Simulation summary

optB88-vdW//r2SCAN+rVV10 run on bare tungsten(110), dichlorobis(cyclopentadienyl)hafnium adsorbed on a full inhibitor layer of aniline (bound by aniline → C6H6N* + ½ H2; 2.7 per nm²), A = 1.48 nm² per cell (remark: not checked against measurements) finished: ΔE_ads for the molecularly adsorbed state (negative = stable) = -1.02 eV